First-principles data

N-covered Cu(110) at a coverage of 2.8 N atoms/nm², starting from the clean surface, 0.72 nm² surface cell by r²SCAN+rVV10 (remark: from a provisional projection) → initial-state average ICOHP of the back bonds to Cu left unbroken, for surface Cu that gains 1 added N neighbours -0.84 eV, mean ICOHP of the intact Cu–Cu back bonds after modification, for surface Cu bonded to 1 added N -0.70 eV